Computed values

According to vdW-DF3-opt2, Hf2B2As (space group R-3m) has a volume per atom of 13.4 A^3/atom.
According to r²SCAN, Cs4TiO4 (space group P-1) has a volume per atom of 25.5 A^3/atom.